Calculated properties

## FeNiB2 (Pmc21), -2.25% uniaxial strain along [100]
r2SCAN results
remark: doubtful
density of states within about 0.2 eV of the Fermi energy: 0.312 states/eV per atom

## cubic BaNbO3
MACE-MPA-0 (machine-learned potential) results
ΔH_f: -2.91 eV atom⁻¹

## Nb6Zn7 (R-3m)
PBE+SOC results
density of states within about 0.4 eV of the Fermi energy: 0.633 states/eV per atom

## PbFe2ZrO6 (R3)
PBE results
largest single-site spin moment (m_max): 3.740 μ_B

## PbSnCl4 (C2/m)
GW (G0W0 from PBE) results
calculated smallest valence-to-conduction band gap at the same k-point: 4.214 eV

## ordered NbAs0.5P0.5 (P1)
r2SCAN+rVV10 results
remark: doubtful: it includes the strain energy of another functional's geometry
ΔH_f: -0.93 eV atom⁻¹

## NbMo (Pm-3m)
PW91 results
ΔH_f: -0.11 eV atom⁻¹

## RuCoNi2 (F-43m)
SevenNet-l3i5 (machine-learned potential) results
average volume per atom: 11.6 A^3/atom

## rock-salt indium phosphide
LDA results
bulk elastic modulus: 89 GPa
experiment: bulk modulus 130 GPa (6-coordinate, high-pressure phase)

## TaW2Mo (F-43m)
PET-OMat-S (machine-learned potential) results
G_H: 105.4 GPa
Young's modulus (Voigt–Reuss–Hill average): 278.6 GPa
elastic stiffness coefficient c11: 419.8 GPa
elastic stiffness coefficient c12: 179.5 GPa
elastic stiffness coefficient c44: 96.59 GPa
Poisson's ratio from the Hill-averaged bulk and shear moduli: 0.321

## La6AlSn (P4/mmm)
r2SCAN results
average volume per atom: 31.6 A^3/atom

## H2TiTeO6 (R-3)
mBJ results
calculated smallest valence-to-conduction band gap at the same k-point: 3.496 eV

## Ti5Cr2N7 (C2/m), C2/m chemical order, 48% hetero-pairs
r2SCAN results
magnetization M: 0.20 μ_B/atom

## YAlPAs (Pmm2)
PW91 results
ΔH_f: -0.72 eV atom⁻¹

## RuIr (P-6m2), under biaxial strain of -2.4% in the (0001) plane
PBE results
average volume per atom: 13.7 A^3/atom

## ordered ZnS0.5Se0.5 (R-3m)
vdW-DF results
lowest ω_opt(Γ) (< 0 if imaginary): -96.08 cm⁻¹